Calculated properties

PBE run on MgHfHg6 (space group P-6m2), -2.25% uniaxial strain along [0001] finished: density of states within about 0.2 eV of the Fermi level = 0.495 states/eV per atom, energy relative to the unstrained cell = 1.455 meV/atom, uniaxial stress, positive in tension = -1.043 GPa
PBEsol run on MgReSbBi (space group I4/mmm), at 1 GPa finished: density of states within about 0.2 eV of the Fermi level = 0.787 states/eV per atom
PW91 run on HfMoN2 (space group P-6m2) finished: density of states within about 0.2 eV of the Fermi level = 0.610 states/eV per atom, mean Fermi velocity = 2.893 10⁵ m/s
LDA run on Rb6PAs (space group P-6m2) (remark: doubtful) finished: density of states within about 0.2 eV of the Fermi level = 0.109 states/eV per atom
r2SCAN run on Ni3Cu3Sn2 (space group R3m), at 1.5 GPa finished: density of states within about 0.2 eV of the Fermi level = 0.429 states/eV per atom
PBEsol run on LaAg2 (space group Imma), +3% biaxial strain in the (010) plane finished: density of states within about 0.2 eV of the Fermi level = 0.902 states/eV per atom, energy relative to the unstrained cell = 13.39 meV/atom, mean in-plane stress, positive in tension = 3.112 GPa
r2SCAN run on CoP (space group P6_3/mmc) finished: density of states within about 0.2 eV of the Fermi level = 0.514 states/eV per atom, mean Fermi velocity = 5.460 10⁵ m/s
PBEsol run on TaW2 (space group Fmmm), +2% uniaxial strain along [100] finished: density of states within about 0.2 eV of the Fermi level = 0.450 states/eV per atom, mean Fermi velocity = 7.673 10⁵ m/s, energy relative to the unstrained cell = 7.055 meV/atom, uniaxial stress, positive in tension = 6.736 GPa
MS2 run on L21 Ni2MnGe finished: density of states within about 0.2 eV of the Fermi level = 0.587 states/eV per atom, mean Fermi velocity = 4.702 10⁵ m/s, spin polarisation near the Fermi level = -20.61 %, largest spin moment on one atom = 3.531 μB
LDA run on TaWSe4 (space group P-6m2) finished: density of states within about 0.2 eV of the Fermi level = 0.443 states/eV per atom
PBE+U run on LiCoO2 (space group P4/mmm) finished: density of states within about 0.2 eV of the Fermi level = 0.242 states/eV per atom, mean Fermi velocity = 3.457 10⁵ m/s, spin polarisation near the Fermi level = -26.67 %, largest spin moment on one atom = 2.937 μB
PBEsol run on Co3Cu2 (space group P3m1), -1% biaxial strain in the (0001) plane finished: density of states within about 0.2 eV of the Fermi level = 0.833 states/eV per atom, spin polarisation near the Fermi level = -58.91 %, largest spin moment on one atom = 1.596 μB
PBE run on TiZrC2 (space group P4/mmm) finished: density of states within about 0.2 eV of the Fermi level = 0.156 states/eV per atom, mean Fermi velocity = 4.829 10⁵ m/s
WC run on TiTaRuCo5 (space group Pmm2) finished: density of states within about 0.2 eV of the Fermi level = 1.136 states/eV per atom
PBE run on Rb2AuGaH6 (space group Fm-3m) finished: density of states within about 0.2 eV of the Fermi level = 0.146 states/eV per atom
PBE run on Ag3NiAl4 (space group R3) finished: density of states within about 0.2 eV of the Fermi level = 0.306 states/eV per atom
SCAN run on Ta2WMo2 (space group Fmmm), -0.8% uniaxial strain along [001] finished: density of states within about 0.2 eV of the Fermi level = 0.522 states/eV per atom
r2SCAN run on BaFe2PbO6 (space group P4/mmm), -1.6% biaxial strain in the (001) plane finished: density of states within about 0.2 eV of the Fermi level = 0.182 states/eV per atom, spin polarisation near the Fermi level = 17.60 %, largest spin moment on one atom = 3.289 μB
r2SCAN run on CoPd2Ni (space group Pmm2) finished: density of states within about 0.2 eV of the Fermi level = 0.827 states/eV per atom, mean Fermi velocity = 3.543 10⁵ m/s, spin polarisation near the Fermi level = -70.86 %, largest spin moment on one atom = 2.181 μB
r2SCAN run on NbZrCN (space group P4/mmm) finished: density of states within about 0.2 eV of the Fermi level = 0.363 states/eV per atom, mean Fermi velocity = 7.836 10⁵ m/s, shear modulus (Hill average) = 182.1 GPa, Young's modulus (Hill average) = 449.7 GPa, elastic constant C11 = 539.1 GPa, elastic constant C12 = 208.0 GPa
PBEsol run on CuAl3 (space group Pm-3m) finished: density of states within about 0.2 eV of the Fermi level = 0.359 states/eV per atom, mean Fermi velocity = 12.04 10⁵ m/s, shear modulus (Hill average) = 39.52 GPa, Young's modulus (Hill average) = 104.9 GPa, energy relative to the C2/m structure = 17.15 meV/atom, Poisson's ratio (Hill average) = 0.327
LDA run on WMoO2S2 (space group P-6m2), at 2 GPa finished: density of states within about 0.2 eV of the Fermi level = 0.123 states/eV per atom
r2SCAN run on Cu4SnN4 (space group P-43m) finished: density of states within about 0.2 eV of the Fermi level = 0.684 states/eV per atom
PBEsol run on Mn2GeO2, sheet finished: density of states within about 0.2 eV of the Fermi level = 0.495 states/eV per atom, spin polarisation near the Fermi level = 27.87 %, largest spin moment on one atom = 2.731 μB
PBE run on Ta2Nb2AsP3 (space group C2), +2% uniaxial strain along [100], other dimensions held (remark: doubtful) finished: density of states within about 0.2 eV of the Fermi level = 0.109 states/eV per atom
PBE run on Sr2TiTaSe6 (space group P4/mmm) (remark: doubtful) finished: density of states within about 0.2 eV of the Fermi level = 0.335 states/eV per atom
r2SCAN run on Ni2PI (space group Cm) finished: density of states within about 0.2 eV of the Fermi level = 0.586 states/eV per atom
r2SCAN run on Sc6Al2CN (space group Fm-3m) finished: density of states within about 0.2 eV of the Fermi level = 0.308 states/eV per atom
revPBE run on CoCuIn3 (space group P3m1), -1% biaxial strain in the (11-20) plane finished: density of states within about 0.2 eV of the Fermi level = 0.408 states/eV per atom
PBEsol run on GeSiP2 (space group Cm), +1.5% biaxial strain in the (010) plane finished: density of states within about 0.2 eV of the Fermi level = 0.199 states/eV per atom, mean Fermi velocity = 12.87 10⁵ m/s, energy relative to the unstrained cell = 4.734 meV/atom, mean in-plane stress, positive in tension = 3.072 GPa
PBE run on Nb2Se3 (space group P2_1/m), +2.4% uniaxial strain along [100], other dimensions held finished: density of states within about 0.2 eV of the Fermi level = 0.495 states/eV per atom, energy relative to the unstrained cell = 3.363 meV/atom, uniaxial stress, positive in tension = 1.997 GPa
r2SCAN run on MnFeCo3Ni3 (space group P4mm) finished: density of states within about 0.2 eV of the Fermi level = 0.645 states/eV per atom, spin polarisation near the Fermi level = -54.49 %, largest spin moment on one atom = 3.357 μB